Compound & Symmetry & Theory & ε$_{1}$ at 633 nm & ε″(633 nm) \\
\hline
trigonal Ga$_{2}$Pd$_{3}$NiLa$_{2}$ & P3m1 & DFT-r2SCAN & -0.94 & 12 \\